Crystal  Space group  System  Theory  Remark  Result
YNi₂SiP (100)  I4mm, No. 107  5.8 Å film  MS-B86bl  doubtful: it includes the strain energy of another functional's geometry  specific surface energy 1.73 J m-2
HfZrSSe₃  Cm, No. 8  -  mBEEF  doubtful: it includes the strain energy of another functional's geometry  formation energy -1.50 eV per atom
ordered CoIn₀.₂Al₀.₈ (110)  P4/mmm, No. 123  8.0 Å film  LDA  doubtful: it includes the strain energy of another functional's geometry  specific surface energy 2.33 J m-2
MnAl₃ (100)  P4₂/mnm, No. 136  9.3 Å film  r2SCAN  doubtful  specific surface energy 1.62 J m-2
Fe₅Ge (112̄0)  P3̄m1, No. 164  8.0 Å film  r2SCAN  -  specific surface energy 2.02 J m-2
TiTaNbRh  P4mm  Au substituting for Rh, 25% Au  MVS  -  electronic DOS in a window of about ±0.4 eV centered on the Fermi energy 0.770 states/eV per atom
ordered PbS₀.₄Se₀.₆  Immm, No. 71  -  HSE06  -  calculated VBM–CBM gap 0.80 eV
VMo (001)  P4/nmm, No. 129  12.2 Å film  LDA  -  WF 4.44 eV
dinickel silicide (Ni₂Si)  Fm3̄m, No. 225  (111) surface, 9.1 Å film  HSE06  -  electronic DOS in a window of about ±0.2 eV centered on the Fermi energy 0.263 states/eV per atom
ordered Cd₀.₆Zn₀.₄S  -  (100)-oriented slab, about 8 Å thick ({110} on the underlying cubic axes)  SCAN+rVV10  -  electron affinity χ 3.95 eV
ScPtPdIn  F4̄3m, No. 216  In-site Cd (Cd_In), 1 in 8  PBEsol  -  electronic DOS in a window of about ±0.4 eV centered on the Fermi energy 0.490 states/eV per atom
Ca₂LaY  P4mm, No. 99  -  PBEsol  -  electronic DOS in a window of about ±0.2 eV centered on the Fermi energy 1.343 states/eV per atom; mean Fermi velocity ⟨vF⟩ 1.930 10⁵ m/s; G_VRH 13.66 GPa; modulus of elasticity (Hill average) 34.63 GPa; elastic stiffness coefficient c11 48.52 GPa; elastic stiffness coefficient c12 5.27 GPa
Fe₂Rh₆B  Fm3̄m, No. 225  B-site C (C_B), 1 in 4  PBEsol  -  substitution energy E_sub 0.89 eV
TiNb₂Ru₃  P4/mmm, No. 123  Ti-site Ta (Ta_Ti), 1 in 4  r2SCAN  -  lattice parameter along the a axis 3.061 Å; unit-cell parameter c 9.869 Å; ⟨dNN⟩ (dopant site, 8-fold coordination) 2.660 Å; relative change in mean atomic volume 0.829 %
Ir₄Mg₂CdSi  Fmm2, No. 42  -  HSE12s  -  V/N 14.3 Å3/atom
PtCu3  Pm-3m  Zr substituting for Cu, 1 in 24  HSE06  -  substitution energy E_sub -1.81 eV
wolframite-type iron vanadate  -  -  PBEsol  not the ground state  magnetic moment 0.82 μ_B/atom
Cs₂NiPdC₄N₄Br₂  I4/mmm, No. 139  -  PBEsol+SOC  -  maximum site-projected spin moment 1.440 μB; largest single-atom μ_orb (magnitude) 0.104 μB
Pb4SnTe5  I4/mmm  -  GAM  -  hole effective mass mh* harmonically averaged over directions 0.129 mₑ
Fr₂NbBr₆ (110)  Fm3̄m, No. 225  3.8 Å film  PBEsol  -  WF 4.06 eV
Hf3ZrFe4  P4/mmm  (110) surface, 6.6 Å film  PBEsol  -  WF 4.32 eV
Ta₄Pt₄AlIn₃  P4̄3m, No. 215  -  PET-OMat-S (machine-learned potential)  -  bulk modulus B0 165 GPa
HfPt₉Zn₂  P4/mmm, No. 123  Pt-site Au (Au_Pt) (site 3 of 4), 1 in 18  r2SCAN+rVV10  -  substitution energy E_sub 0.32 eV
HfNi₂Si₂  I4/mmm, No. 139  Si-site Cu (Cu_Si), 1 in 10  r2SCAN  -  electronic DOS in a window of about ±0.4 eV centered on the Fermi energy 0.582 states/eV per atom